{"formula": "wurtzite Zn0.67Mg0.33O with Ce on 2.08% of the cation sites and compensating vacancies on 2.08% of the cation sites", "case": "stress-free, one quasi-random Zn30Mg16CeO48 cell, lowest unconstrained path found for polarization reversal in 48 formula units", "xc": "PBEsol", "remark": "not checked against measurements; its saddle is one of uniform reversal", "switching barrier [meV per formula unit]": 53.6}
{"formula": "hexagonal pentatitanium trisilicide", "sg": "P63/mcm", "case": "Mn5Si3 prototype, fully relaxed shear in the (01-10)[0001] slip system", "xc": "RPBE", "remark": "the same calculation in r2SCAN missed its lab check", "ideal shear strength (first peak of the true stress) [GPa]": 16.1}
{"formula": "interstitial H in amorphous In-Mg-Zn oxide (In:Mg:Zn = 3:1:2)", "case": "mean over sites", "xc": "DD-PBE0", "remark": "a learned potential made the glass; not checked against measurements; in r2SCAN it would probably ionise first at some sites", "lowest single-hop barrier (charge -1, H moves among the metals) [eV]": 0.74}
{"formula": "clean AlN(000-1)-2×2 with Al adatoms", "case": "reaction B(C2H5)3(g) → B(C2H5)2* + C2H5* (dissociative adsorption; B(C2H5)2 goes to the N rest atom and C2H5 to the Al adatom) at an adatom and the nearest rest atom (bare Al and bare N), 1.00 nm² cell", "xc": "HSE06-D3(BJ)//r²SCAN+rVV10", "remark": "r2SCAN+rVV10 missed its lab check on barriers", "activation barrier (from the adsorbed state) [eV]": 0.43, "transition-state energy (relative to the separated reactants) [eV]": -1.55, "reverse barrier [eV]": 1.99, "overall barrier (largest rise from any state to a later one) [eV]": 0.43}
{"formula": "interstitial hydrogen in amorphous indium tin zinc oxide (In:Sn:Zn = 4:1:1)", "case": "S3 (150-atom structural model)", "xc": "HSE06", "remark": "a learned potential made the glass; the activation energy is too high, to judge by measurements on In-Ga-Zn oxides", "long-range migration barrier from the deepest site (charge +1) [eV]": 1.41}
{"formula": "bimolecular oxidative-addition reaction between Co(CH2CHCH2)(CO)2(g) and CH3CH2I(g) producing Co(CH2CHCH2)(C2H5)I(CO)2(g)", "xc": "transition-state theory with Eckart tunneling on ωB97M-V//ωB97X-D3(BJ)", "remark": "this method missed its lab check on rates; may be far slower at low pressure; backside and radical paths weren't searched", "log10 of the rate constant in cm³ molecule⁻¹ s⁻¹ (100 °C, high-pressure limit)": -32.8, "log10 of the rate constant in cm³ molecule⁻¹ s⁻¹ (200 °C, high-pressure limit)": -29.2, "log10 of the rate constant in cm³ molecule⁻¹ s⁻¹ (300 °C, high-pressure limit)": -26.7, "log10 of the rate constant in cm³ molecule⁻¹ s⁻¹ (400 °C, high-pressure limit)": -25.0}
{"formula": "GaN(10-10), with one NH2 on each top Ga and one H on each top N", "case": "band of the N-H stretch of hydrogen-bonded NH2 bonded to Ga (one mode per cell) at the reacting site after the step N-H* + HfCl4 → N-HfCl3* + HCl, 1.0 nm² cell", "xc": "PBEsol", "remark": "the product may have lower forms", "harmonic wavenumber [cm-1]": 3094}
{"formula": "amorphous ternary oxide containing gallium and zinc in a mole ratio of 5 to 1", "case": "Ga atom (bonded to 4 O; 2.46 Å from the defect) at an O vacancy with two H 2.7 and 4.2 Å away (charge +2; as one H on metal and a hydroxyl; the missing O was bonded to 3 Ga; the metals nearest to the vacant site are Ga at 2.0 Å, Ga at 2.1 Å, Ga at 2.4 Å, Ga at 2.8 Å and Ga at 3.4 Å)", "xc": "r2SCAN", "remark": "not checked against measurements; a learned potential made the glass; without the cell's charged background, about 0.2 eV higher per unit of positive charge; with the core hole its sign may differ", "initial-state Ga 1s binding-energy shift (relative to its element's mean in the defect-free film) [eV]": -0.20, "initial-state Ga 1s binding-energy shift (relative to the same atom without the defect) [eV]": -0.42}
{"formula": "wurtzite GaN with Mg on 25% of the cation sites and Sn on 25% of the cation sites", "case": "stress-free, one quasi-random Ga24Mg12Sn12N48 cell", "xc": "HSE06 on r²SCAN+rVV10 geometries", "remark": "this method missed its lab check", "calculated band gap (counting any defect levels) [eV]": 1.64}
{"formula": "gas-phase reaction WOF4 + (CH3)3CNH2 → WO((CH3)3CNH)F3 + HF", "xc": "ωB97X-D3(BJ)", "W-F distance (reacting bond in the first reactant) [Å]": 1.85, "W-F Mayer bond order (reacting bond in the first reactant)": 1.02, "Hirshfeld charge on the W in the first reactant [e]": 1.01, "H-N distance (reacting bond in the second reactant) [Å]": 1.02, "H-N Mayer bond order (reacting bond in the second reactant)": 0.99}
{"formula": "the aqueous cleavage of the Ge-O bond of Ge(OH)-OGeOH (a cluster model of GeO) by HF", "case": "3 further explicit waters, etchant at 1 mol/L, associative path", "xc": "LC-ωPBE-D3(BJ)/SMD//B3LYP-D4", "remark": "this method missed its lab check", "Gibbs energy of the reactant complex relative to the separated reactants (25 °C) [kJ/mol]": 21.6, "Gibbs energy of the first intermediate relative to the separated reactants (adduct, 25 °C) [kJ/mol]": -32.5, "Gibbs energy of the second transition state relative to the separated reactants (2 H transfers, 25 °C) [kJ/mol]": -14.4, "Gibbs energy of the second intermediate relative to the separated reactants (adduct, 25 °C) [kJ/mol]": -23.8, "Gibbs energy of the third transition state relative to the separated reactants (H transfer, 25 °C) [kJ/mol]": -22.9, "Gibbs energy of the third intermediate relative to the separated reactants (adduct, 25 °C) [kJ/mol]": -25.9}
{"formula": "beta-Si3N4", "sg": "P63/m", "case": "Hf on Si's site next to Mg on Si's site, charge -1, spin 1/2, about Cs symmetry, nucleus: Hf with 5 N at 1.98 to 2.64 Å, part of the defect, 1.98 Å from the atom with the most spin", "xc": "DD-PBE0 on HSE06 geometries", "net spin on the atom (in its Voronoi cell) [electrons]": -0.005}
{"formula": "CuCl2(001)", "case": "reaction Cu* + 2 Cl* + 2 Hacnac(g) → Cu vacancy + Cu(acnac)2(g) + 2 HCl(g) (acnac = 4-iminopent-2-en-2-olate) at a top Cu atom (originally bonded to 4 Cl), 1.67 nm² cell", "xc": "rev-vdW-DF2//r²SCAN+rVV10", "remark": "r2SCAN+rVV10 missed its lab check on which materials etch; a lower magnetic state may exist; its electronic state is in doubt", "overall reaction energy per atom removed [eV]": 2.57}
{"formula": "4H-carborundum", "case": "vanadium incorporated on the silicon sublattice neighboring a silicon-site vacancy, 4H phase, net charge -1, total spin 1, silicon h site and silicon k site, approximate point group Cs", "xc": "PBEsol on HSE06 geometries", "remark": "such values missed their lab check; not corrected for spin contamination; values under 150 MHz may be the supercell's", "zero-field splitting D (spin-spin part only) [MHz]": 1794, "size of the zero-field splitting E (spin-spin part only) [MHz]": 99}
{"formula": "amorphous ternary oxide containing indium and zinc in a mole ratio of 2 to 1", "case": "O atom (bonded to 3 In and 1 Zn at 2.07 to 2.18 Å), pristine, quenched model 3", "xc": "LAK on r²SCAN geometries", "remark": "such values missed their lab check; a learned potential made the glass", "quadrupole coupling C_Q of ¹⁷O [MHz]": 2.66}
{"formula": "COH* dissociation into OH* and C* on Si-terminated ZrSi2(021), cell axes c < a < b", "xc": "r²SCAN+rVV10//rev-vdW-DF2", "remark": "not checked against measurements", "reaction energy (each species adsorbed separately) [eV]": -2.23}
{"formula": "polar orthorhombic (Pca21) ZrO2 with Ce on 6.25% of the cation sites", "case": "(001) film at +3% biaxial strain, one quasi-random Zr30Ce2O64 cell, uniform polarization reversal with the polar and spacer layers swapping roles", "xc": "r²SCAN+rVV10", "remark": "this method missed its lab check; the path passes a structure below both polar states; real films switch at far lower fields", "intrinsic coercive field from the path's steepest slope (forward) [MV/cm]": 27.7, "intrinsic coercive field from the path's steepest slope (backward) [MV/cm]": 26.7}
{"formula": "atomic H adsorbed on Al/Ir-terminated IrAl(110) precovered with 8.8 CH3 per nm²", "case": "1.02 nm² cell", "xc": "rev-vdW-DF2", "remark": "this method missed its lab check on clean surfaces", "formation energy (against H2(g)) [eV]": -0.36, "change in adsorption energy from the clean surface (positive if weaker) [eV]": 0.26}
{"formula": "RuO4 adsorbed on bare Ti-terminated TiN(111)", "case": "coverage 1.08 per nm², reacted: split into Ru (on Ti) and 4 × O (on Ti), 4 Ru-O bonds opened", "xc": "r²SCAN+rVV10", "remark": "this method missed its lab check; the slab's magnetism is unchecked; the slab's magnetism is probably much exaggerated; other products may be lower", "reactive adsorption energy from the gas (negative if exothermic) [eV]": -19.87}
{"formula": "bare monoclinic HfO2(-111)", "case": "Br atom (bonded to O of the surface) of reacted Br2 (split into Br (on Hf) and Br (on O)), coverage 0.76 per nm²", "xc": "r²SCAN ΔSCF on r²SCAN+rVV10 geometries", "remark": "not checked against measurements; other products may be lower; less sure, as electrons probably drifted into a level that the hole pulls down", "core-level Br 3d5/2 binding-energy shift (relative to Br bonded to Br in gaseous Br2) [eV]": -1.50, "final-state (screening) part of the Br 3d5/2 shift (relative to Br bonded to Br in gaseous Br2) [eV]": -1.65}
{"formula": "ordered Hf0.5Zr0.5O2", "sg": "Pc", "case": "aluminum–tantalum defect pair (Al(Zr)–Ta(Hf)), polar orthorhombic phase, Hf and Zr in alternate (001) planes, charge -2, atom: Ta with 6 O at 1.98 to 2.19 Å and 1 Zr at 2.91 Å, part of the defect", "xc": "r2SCAN", "Bader charge of Ta (ground state) [e]": 2.31}
{"formula": "alpha-quartz germanium(IV) oxide", "case": "aluminum–hydrogen defect pair (Al(Ge)–H(i)), charge-state-specific ground-state geometry", "xc": "DD-r²SCAN", "remark": "not checked against measurements", "transition level above valence band (+1/0) [eV]": 1.86, "pressure coefficient of the transition level's height above the valence band (+1/0) [meV/GPa]": 14, "pressure coefficient of the transition level's depth below the conduction band (+1/0) [meV/GPa]": 34}
{"formula": "sulfur at a Σ5 (001) twist grain boundary in face-centered cubic iridium", "case": "dopant on Ir site, 1.35 dopant atoms/nm²", "xc": "PBEsol with spin–orbit coupling + Landauer transport", "remark": "the same calculation in r2SCAN missed its lab check on pure metals' clean boundaries; may not be converged", "specific resistance added to the clean boundary's [fΩ m²]": 0.075, "specific resistance [fΩ m²]": 0.687, "mean electron reflection probability [%]": 56.9, "Landauer conductance per area [×10¹⁵ S/m²]": 0.8288}
{"formula": "a-InGaZnO (In:Ga:Zn = 1:4:1)", "case": "O atom (bonded to 2 Ga and 1 Zn; 3.07 Å from the defect) at an O vacancy (charge +2; the missing O was bonded to 1 In, 2 Ga and 1 Zn; nearest metals In at 2.4 Å, Ga at 2.5 Å, Zn at 2.7 Å, Ga at 2.8 Å and Zn at 3.2 Å)", "xc": "HSE06 on r²SCAN geometries", "remark": "such values missed their lab check; a learned potential made the glass; includes a lasting rearrangement of the glass", "quadrupole coupling C_Q of ¹⁷O [MHz]": 4.87}
{"formula": "amorphous In-Ga oxide (In:Ga = 1:1)", "case": "Ga atom (bonded to 5 O; to 4 O without the defect; 3.74 Å from the defect) at interstitial H (charge -1; as a hydroxyl; nearest metals In at 2.5 Å, In at 2.5 Å, In at 2.6 Å, In at 2.8 Å and Ga at 3.0 Å)", "xc": "r2SCAN", "remark": "not checked against measurements; a learned potential made the glass; metals trap two of the electrons, and in HSE06 such forms are almost never as stable as charge +1; includes a lasting rearrangement of the glass; without the cell's charged background, about 0.2 eV higher per unit of positive charge; with the core hole its sign may differ", "initial-state Ga 1s binding-energy shift (relative to its element's mean in the defect-free film) [eV]": -0.02, "initial-state Ga 1s binding-energy shift (relative to the same atom without the defect) [eV]": -0.33}
{"formula": "SiH2I2/Si-terminated NbSi2(10-12) with an Cl precoverage of 9.1 nm⁻²", "case": "slab area 1.53 × 10⁻¹⁴ cm² per cell", "xc": "RPBE//rev-vdW-DF2", "remark": "the same calculation in rev-vdW-DF2 missed its lab check on clean surfaces; the surface itself rearranges; the layer rearranges into a lower form than its reference; it may split as it lands; the layer has a lower arrangement that the search missed; the search may have missed a lower arrangement of the layer; may include a further rebuilding of the surface", "adsorption energy (negative if bound) [eV]": 0.27}
{"formula": "gaseous NiCp(allyl)", "case": "name: (allyl)(cyclopentadienyl)nickel", "xc": "G0W0@ωB97X-D3(BJ)//ωB97X-D3(BJ)", "remark": "not checked against measurements", "binding energy of occupied level 13 (counted from the highest, with levels of like energy grouped) [eV]": 16.3, "binding energy of occupied level 14 (counted from the highest, with levels of like energy grouped) [eV]": 17.3, "binding energy of occupied level 15 (counted from the highest, with levels of like energy grouped) [eV]": 17.8, "binding energy of occupied level 16 (counted from the highest, with levels of like energy grouped) [eV]": 18.6, "binding energy of occupied level 17 (counted from the highest, with levels of like energy grouped) [eV]": 21.6, "binding energy of occupied level 18 (counted from the highest, with levels of like energy grouped) [eV]": 22.3}
{"formula": "amorphous In-Ga-Zn oxide (In:Ga:Zn = 1:3:2)", "case": "O atom (of a hydroxyl; neighbours Ga at 2.01 Å (which has 5 O), Zn at 2.14 Å (4 O), In at 2.33 Å (6 O); H at 0.985 Å; 0.98 Å from the defect) at interstitial H (charge +1; as a hydroxyl; nearest metals Ga at 2.5 Å, Zn at 2.7 Å, In at 2.8 Å, Ga at 3.4 Å and Ga at 3.4 Å)", "xc": "LAK with a full core hole on r²SCAN geometries", "remark": "such values missed their lab check; a learned potential made the glass", "shift of the onset of the O K-edge absorption (relative to the same atom without the defect) [eV]": 1.77, "shift of the centroid of the O K-edge absorption (relative to the same atom without the defect) [eV]": 0.65}
{"formula": "p(2×2) asymmetric-dimer reconstruction of clean Ge(100)", "case": "C atom (bonded to 2 H and 2 C; one of 2 alike) of intact adsorbed BuSH, θ = 0.78 nm⁻²", "xc": "r²SCAN ΔSCF on r²SCAN+rVV10 geometries", "remark": "not checked against measurements", "core-level C 1s binding-energy shift (relative to C bonded to 2 H and 2 C in gaseous BuSH, the lower in binding energy of 2 such) [eV]": -0.68, "initial-state part of the C 1s shift (relative to C bonded to 2 H and 2 C in gaseous BuSH, the lower in binding energy of 2 such) [eV]": 0.79, "final-state (screening) part of the C 1s shift (relative to C bonded to 2 H and 2 C in gaseous BuSH, the lower in binding energy of 2 such) [eV]": -1.47}
{"formula": "a 4-atom Zn cluster on bare RuAl(110)", "case": "unreacted with the surface", "xc": "RPBE", "remark": "the same calculation in r2SCAN+rVV10 missed its lab check; a larger cell may hold a lower, longer shape", "energy of the heaped or upright form less the flat-lying form [eV]": 0.60}
{"formula": "reaction Cu(hfac)(cod)(g) + 2 Al(C2H5)3(g) → CuAl(s) + Al(C2H5)2(hfac)(g) + cod(g) + 2 C2H4(g) + 2 C2H6(g)", "case": "cod: 1,5-cyclooctadiene, hfac: hexafluoroacetylacetonate", "xc": "rev-vdW-DF2", "remark": "this method missed its lab check, putting depositions too far uphill", "electronic reaction energy [eV]": -2.17, "reaction free energy with each gas at 1 bar (200 °C) [eV]": -3.99, "reaction free energy with each gas at 1 bar (300 °C) [eV]": -4.35, "reaction free energy with each gas at 1 bar (400 °C) [eV]": -4.70}
{"formula": "a-InGaZnO (In:Ga:Zn = 2:1:3)", "case": "O atom (bonded to 2 In and 2 Ga; 3.65 Å from the defect) at interstitial H (charge -1; as a hydroxyl; nearest metals Zn at 2.3 Å, In at 2.5 Å, Zn at 2.6 Å, In at 2.8 Å and In at 2.8 Å)", "xc": "HSE06 on r²SCAN geometries", "remark": "such values missed their lab check; a learned potential made the glass; it may ionize in a larger cell; metals trap two of the electrons, and in HSE06 such forms are almost never as stable as charge +1", "quadrupole coupling C_Q of ¹⁷O [MHz]": 2.65}